RPBE//rev-vdW-DF2 run on the reaction Ru(CH2CHCH2)2* → Ru(CH2CHCH2)(CH2CHCH)* + H* on Ru(0001) (remark: the barrier may be far too high, as the path may not begin at the reactant's lowest pose) finished: activation energy from the adsorbed reactant = 0.16 eV
optB88-vdW//rev-vdW-DF2 run on surface reaction CHCHCC_ads → C₂H₂_ads + C2_ads over Mo(110) (remark: the same calculation in rev-vdW-DF2 missed its lab check) finished: activation energy from the adsorbed reactant = 0.30 eV